Calculated properties

[r2SCAN+rVV10] a single Al adatom on bare MgO(100): distance to the nearest O atom (at the easiest hop's saddle) = 2.41 Å, height above the clean surface's outermost atom (at the easiest hop's saddle) = 2.05 Å, Bader charge (at the easiest hop's saddle) = 0.06 e, magnitude of its Hirshfeld spin moment (at the easiest hop's saddle) = 0.54 μB
[r2SCAN+rVV10] a single Co adatom on Cu(111) with a quarter monolayer of O (remark: the adatom is metastable, as it's lower once it enters or rearranges the surface; the added element's arrangement is assumed): distance to the nearest O atom (at its lowest site) = 1.80 Å, height above the clean surface's outermost atom (at its lowest site) = 0.63 Å, Bader charge (at its lowest site) = 0.85 e, magnitude of its Hirshfeld spin moment (at its lowest site) = 2.01 μB
[r2SCAN+rVV10] a single Mn adatom on bare wurtzite ZnO(10-10): distance to the nearest O atom (at the easiest hop's saddle) = 1.98 Å, height above the clean surface's outermost atom (at the easiest hop's saddle) = 1.46 Å, Bader charge (at the easiest hop's saddle) = 0.67 e, magnitude of its Hirshfeld spin moment (at the easiest hop's saddle) = 4.98 μB